crystal & symmetry & case & theory & result \\
\hline
Zr$_4$Rh$_4$In$_3$Ga & Imm2, orthorhombic & - & PET-MAD-S 1.6 (machine-learned potential) & cell volume per atom 18.4 A^3/atom \\
ZrS2Br2 & P-1 & sheet, 1 layer & r2SCAN+D3(BJ) & hole effective mass (harmonic mean over directions) 6.275 mₑ \\